{"compound": "Sn3Se4", "space_group": "#12", "method": "r2SCAN+rVV10", "plasma frequency [eV]": 2.91, "v_F,rms [×10⁵ m/s]": 4.98, "figure of merit ρ_0λ [×10⁻¹⁶ Ω m²]": 30.7, "lowest Drude plasma frequency [eV]": 2.51, "maximum plasma frequency [eV]": 3.30, "ρ_0λ along the best axis [×10⁻¹⁶ Ω m²]": 25.8}
{"compound": "MgAg8Ga4", "space_group": "#12", "method": "r2SCAN", "plasma frequency [eV]": 6.16, "v_F,rms [×10⁵ m/s]": 9.62, "figure of merit ρ_0λ [×10⁻¹⁶ Ω m²]": 13.4, "lowest Drude plasma frequency [eV]": 5.91, "maximum plasma frequency [eV]": 6.30, "ρ_0λ along the best axis [×10⁻¹⁶ Ω m²]": 12.8}
{"compound": "Mg2Au3", "space_group": "I4/mmm", "method": "r2SCAN", "plasma frequency [eV]": 7.25, "v_F,rms [×10⁵ m/s]": 11.9, "figure of merit ρ_0λ [×10⁻¹⁶ Ω m²]": 11.5, "lowest Drude plasma frequency [eV]": 6.52, "maximum plasma frequency [eV]": 7.59, "ρ_0λ along the best axis [×10⁻¹⁶ Ω m²]": 10.6}
{"compound": "ordered Au3In1.5Al0.5", "space_group": "#11", "method": "r2SCAN", "plasma frequency [eV]": 5.44, "v_F,rms [×10⁵ m/s]": 8.28, "figure of merit ρ_0λ [×10⁻¹⁶ Ω m²]": 14.6, "lowest Drude plasma frequency [eV]": 4.65, "maximum plasma frequency [eV]": 5.97, "ρ_0λ along the best axis [×10⁻¹⁶ Ω m²]": 12.7}
{"compound": "CaPd3In6", "space_group": "#11", "method": "r2SCAN", "plasma frequency [eV]": 4.30, "v_F,rms [×10⁵ m/s]": 6.44, "figure of merit ρ_0λ [×10⁻¹⁶ Ω m²]": 18.3, "lowest Drude plasma frequency [eV]": 3.49, "maximum plasma frequency [eV]": 5.31, "ρ_0λ along the best axis [×10⁻¹⁶ Ω m²]": 12.7}
{"compound": "MgZrNiPt", "space_group": "#216", "method": "r2SCAN", "plasma frequency [eV]": 3.47, "v_F,rms [×10⁵ m/s]": 4.09, "figure of merit ρ_0λ [×10⁻¹⁶ Ω m²]": 17.5}
{"compound": "La12Pd5Sn", "space_group": "#71", "method": "r2SCAN", "plasma frequency [eV]": 2.01, "v_F,rms [×10⁵ m/s]": 2.24, "figure of merit ρ_0λ [×10⁻¹⁶ Ω m²]": 29.6, "lowest Drude plasma frequency [eV]": 1.98, "maximum plasma frequency [eV]": 2.05, "ρ_0λ along the best axis [×10⁻¹⁶ Ω m²]": 28.8}
{"compound": "SrNiO3", "space_group": "Pm-3m", "method": "r2SCAN+U", "plasma frequency [eV]": 3.59, "v_F,rms [×10⁵ m/s]": 3.38, "figure of merit ρ_0λ [×10⁻¹⁶ Ω m²]": 14.7, "spin polarization of the current [%]": 100}
{"compound": "RbCr2SnO8", "space_group": "C2/m", "method": "r2SCAN+U", "plasma frequency [eV]": 0.78, "v_F,rms [×10⁵ m/s]": 1.14, "figure of merit ρ_0λ [×10⁻¹⁶ Ω m²]": 110, "lowest Drude plasma frequency [eV]": 0.19, "maximum plasma frequency [eV]": 1.08, "ρ_0λ along the best axis [×10⁻¹⁶ Ω m²]": 53.2}
{"compound": "Ag2Mn2TaS6", "space_group": "#12", "method": "r2SCAN", "plasma frequency [eV]": 1.05, "v_F,rms [×10⁵ m/s]": 1.99, "figure of merit ρ_0λ [×10⁻¹⁶ Ω m²]": 96.5, "lowest Drude plasma frequency [eV]": 0.59, "maximum plasma frequency [eV]": 1.41, "ρ_0λ along the best axis [×10⁻¹⁶ Ω m²]": 60.2}
{"compound": "MgMn6Ge6", "space_group": "#71", "method": "r2SCAN", "plasma frequency [eV]": 1.81, "v_F,rms [×10⁵ m/s]": 2.36, "figure of merit ρ_0λ [×10⁻¹⁶ Ω m²]": 40.1, "lowest Drude plasma frequency [eV]": 1.02, "maximum plasma frequency [eV]": 2.46, "ρ_0λ along the best axis [×10⁻¹⁶ Ω m²]": 23.8}
{"compound": "YSc2Cu3", "space_group": "#123", "method": "r2SCAN", "plasma frequency [eV]": 4.91, "v_F,rms [×10⁵ m/s]": 5.29, "figure of merit ρ_0λ [×10⁻¹⁶ Ω m²]": 11.2, "lowest Drude plasma frequency [eV]": 4.04, "maximum plasma frequency [eV]": 5.29, "ρ_0λ along the best axis [×10⁻¹⁶ Ω m²]": 9.54}
{"compound": "ScMgNi", "space_group": "#63", "method": "r2SCAN", "plasma frequency [eV]": 4.45, "v_F,rms [×10⁵ m/s]": 4.74, "figure of merit ρ_0λ [×10⁻¹⁶ Ω m²]": 12.7, "lowest Drude plasma frequency [eV]": 4.14, "maximum plasma frequency [eV]": 4.78, "ρ_0λ along the best axis [×10⁻¹⁶ Ω m²]": 11.6}
{"compound": "Sr3Zn2", "space_group": "R-3c", "method": "r2SCAN", "plasma frequency [eV]": 2.06, "v_F,rms [×10⁵ m/s]": 3.36, "figure of merit ρ_0λ [×10⁻¹⁶ Ω m²]": 42.6, "lowest Drude plasma frequency [eV]": 1.79, "maximum plasma frequency [eV]": 2.52, "ρ_0λ along the best axis [×10⁻¹⁶ Ω m²]": 30.3}
{"compound": "YbRh6As4", "space_group": "P-6m2", "method": "r2SCAN", "plasma frequency [eV]": 2.61, "v_F,rms [×10⁵ m/s]": 2.47, "figure of merit ρ_0λ [×10⁻¹⁶ Ω m²]": 19.8, "lowest Drude plasma frequency [eV]": 2.59, "maximum plasma frequency [eV]": 2.66, "ρ_0λ along the best axis [×10⁻¹⁶ Ω m²]": 19.6}
{"compound": "Sc2NiPdGa4", "space_group": "#38", "method": "r2SCAN", "plasma frequency [eV]": 4.09, "v_F,rms [×10⁵ m/s]": 5.16, "figure of merit ρ_0λ [×10⁻¹⁶ Ω m²]": 15.9, "lowest Drude plasma frequency [eV]": 3.41, "maximum plasma frequency [eV]": 4.80, "ρ_0λ along the best axis [×10⁻¹⁶ Ω m²]": 11.6}
{"compound": "Sr2Pd2Ag", "space_group": "#15", "method": "r2SCAN", "plasma frequency [eV]": 3.40, "v_F,rms [×10⁵ m/s]": 6.14, "figure of merit ρ_0λ [×10⁻¹⁶ Ω m²]": 27.3, "lowest Drude plasma frequency [eV]": 2.94, "maximum plasma frequency [eV]": 3.82, "ρ_0λ along the best axis [×10⁻¹⁶ Ω m²]": 22.9}
{"compound": "Y4CuIn3", "space_group": "#123", "method": "r2SCAN", "plasma frequency [eV]": 3.31, "v_F,rms [×10⁵ m/s]": 4.15, "figure of merit ρ_0λ [×10⁻¹⁶ Ω m²]": 21.0, "lowest Drude plasma frequency [eV]": 2.47, "maximum plasma frequency [eV]": 3.66, "ρ_0λ along the best axis [×10⁻¹⁶ Ω m²]": 18.0}
{"compound": "UFeAs2", "space_group": "#129", "method": "r2SCAN", "plasma frequency [eV]": 2.08, "v_F,rms [×10⁵ m/s]": 3.81, "figure of merit ρ_0λ [×10⁻¹⁶ Ω m²]": 50.5, "lowest Drude plasma frequency [eV]": 0.56, "maximum plasma frequency [eV]": 2.52, "ρ_0λ along the best axis [×10⁻¹⁶ Ω m²]": 34.8}
{"compound": "Ca2InSn", "space_group": "#11", "method": "r2SCAN", "plasma frequency [eV]": 2.52, "v_F,rms [×10⁵ m/s]": 4.45, "figure of merit ρ_0λ [×10⁻¹⁶ Ω m²]": 37.7, "lowest Drude plasma frequency [eV]": 1.28, "maximum plasma frequency [eV]": 3.45, "ρ_0λ along the best axis [×10⁻¹⁶ Ω m²]": 22.1}
{"compound": "Sr4Au5Ge3", "space_group": "#8", "method": "r2SCAN", "plasma frequency [eV]": 2.17, "v_F,rms [×10⁵ m/s]": 4.08, "figure of merit ρ_0λ [×10⁻¹⁶ Ω m²]": 49.8, "lowest Drude plasma frequency [eV]": 1.15, "maximum plasma frequency [eV]": 3.02, "ρ_0λ along the best axis [×10⁻¹⁶ Ω m²]": 28.9}
{"compound": "HfRh6In5", "space_group": "#65", "method": "r2SCAN", "plasma frequency [eV]": 3.82, "v_F,rms [×10⁵ m/s]": 5.60, "figure of merit ρ_0λ [×10⁻¹⁶ Ω m²]": 19.8, "lowest Drude plasma frequency [eV]": 3.05, "maximum plasma frequency [eV]": 4.96, "ρ_0λ along the best axis [×10⁻¹⁶ Ω m²]": 11.5}
{"compound": "YbOsB2", "space_group": "Pnma", "method": "r2SCAN", "plasma frequency [eV]": 0.50, "v_F,rms [×10⁵ m/s]": 1.07, "figure of merit ρ_0λ [×10⁻¹⁶ Ω m²]": 237, "lowest Drude plasma frequency [eV]": 0.42, "maximum plasma frequency [eV]": 0.58, "ρ_0λ along the best axis [×10⁻¹⁶ Ω m²]": 192}
{"compound": "AuSnTe3", "space_group": "#2", "method": "r2SCAN+rVV10", "plasma frequency [eV]": 2.53, "v_F,rms [×10⁵ m/s]": 6.62, "figure of merit ρ_0λ [×10⁻¹⁶ Ω m²]": 55.5, "lowest Drude plasma frequency [eV]": 0.48, "maximum plasma frequency [eV]": 3.46, "ρ_0λ along the best axis [×10⁻¹⁶ Ω m²]": 31.7}